DFT results

With DFT-r2SCAN, we obtain for rhombohedral GaAcO<sub>3</sub> [R-3c, no. 167] a hole effective mass in the heaviest direction of 1.84 mₑ, a vertical energy spacing from the valence band edge to the next band below of 0.69 eV, a minimum interband spacing to the next-higher band over near-edge electron states of 1.02 eV and a smallest separation ΔE<sub>min</sub> to the next band for near-edge hole states of 0.11 eV.
With HISS, we obtain for monoclinic RbSeO<sub>2</sub>F [Cm, no. 8] a HISS-predicted energy gap of 4.53 eV and a theoretical HISS minimum direct gap minus fundamental gap of 0.00 eV.
Calculations on hexagonal Li<sub>2</sub>ZnMo<sub>2</sub>N<sub>4</sub> [P6<sub>3</sub>mc, no. 186] (temperature: 300) with Boltzmann equation in r²SCAN yield a BTE-calculated mean phonon thermal conductivity κ<sub>ph</sub> at 300 K using the r²SCAN functional of 14.45 W/m-K, a r2SCAN phonon thermal conductivity κ<sub>ph</sub> in the direction of poorest heat conduction at 300 K of 1.70 W/m-K, a r2SCAN anisotropy ratio (max/min) of the lattice thermal conductivity κ<sub>L</sub> at 300 K of 12.3, a r2SCAN average phonon linewidth-to-frequency ratio at 300 K of 0.9 % and a fraction of the phonon thermal conductivity carried by interband tunneling at 300 K (r2SCAN BTE) of 2 %.
Calculations on orthorhombic rubidium trichlorostannate [Pna2<sub>1</sub>, no. 33] with r²SCAN+rVV10 yield a total magnetic moment per atom of 0.00 Bohr magnetons per atom.